When the dissociation of adsorbed H₂O into adsorbed OH and H on N(CH₃)₂-precovered Mo(110) (4.5 N(CH₃)₂ per nm²) (slab cell with a surface area of 1.12 nm²) is calculated with rev-vdW-DF2 (remark: the layer rearranges into a higher form than its reference, and a lower one may exist), the TS O···H distance (bond cleavage) is 1.30 Å, the transition-state imaginary-mode wavenumber with immobile slab atoms, sign dropped is 1254 1/cm, the net QTAIM charge on the adsorbate in the transition state is -0.49 e and the ZPE correction to the forward barrier is -0.17 eV.